crystal & functional & distance to the nearest Ir atom (at its lowest site) [Å] & height above the clean surface's outermost atom (at its lowest site) [Å] & Bader charge (at its lowest site) [e] & magnitude of its Hirshfeld spin moment (at its lowest site) [μB] & energy in the hcp hollow less that in the fcc hollow [eV] \\
\hline
single cobalt adatom on iridium (111) subjected to 1.5% in-plane biaxial compression & r2SCAN+rVV10 & 2.45 & 1.90 & 0.50 & 2.22 & -0.014 \\